[DFT (PBEsol)] AuNbTa3 (space group No. 8): longitudinal speed of sound in a polycrystal = 4.289 km/s, transverse speed of sound in a polycrystal = 2.025 km/s, elastic Debye temperature = 261.3 K
[HISS] AlGe3C3N (space group Pm): longitudinal speed of sound in a polycrystal = 8.940 km/s, transverse speed of sound in a polycrystal = 5.515 km/s, elastic Debye temperature = 805.1 K
[rigid-ion Morse (force field)] Sr6GeO8 (space group Fm-3m): longitudinal speed of sound in a polycrystal = 5.399 km/s, transverse speed of sound in a polycrystal = 3.101 km/s, elastic Debye temperature = 399.0 K
[SevenNet-0 (machine-learned potential)] Co2Mn (space group No. 227): longitudinal speed of sound in a polycrystal = 4.588 km/s, transverse speed of sound in a polycrystal = 2.143 km/s, elastic Debye temperature = 311.8 K
[DFT (PBEsol)] Cu4Si (space group Cmmm): longitudinal speed of sound in a polycrystal = 5.181 km/s, transverse speed of sound in a polycrystal = 2.378 km/s, elastic Debye temperature = 342.2 K
[hybrid DFT (HSE06)] Cs4Si2AsP3 (space group No. 8): longitudinal speed of sound in a polycrystal = 2.817 km/s, transverse speed of sound in a polycrystal = 1.582 km/s, elastic Debye temperature = 161.2 K
[PET-OMat-S (machine-learned potential)] half-Heusler IrNbGe (space group No. 216): longitudinal speed of sound in a polycrystal = 5.125 km/s, transverse speed of sound in a polycrystal = 2.564 km/s, elastic Debye temperature = 325.0 K
[DFT (PBEsol)] LaBaN4 (space group No. 5): longitudinal speed of sound in a polycrystal = 4.712 km/s, transverse speed of sound in a polycrystal = 2.463 km/s, elastic Debye temperature = 327.4 K